MS2 run on W2NbCN2 (space group Pm) (remark: doubtful: it includes the strain energy of another functional's geometry) finished: formation energy = -0.36 eV per atom
PBEsol run on CdZnAl₄O₈ (space group F-43m, No. 216) finished: formation energy = -2.62 eV per atom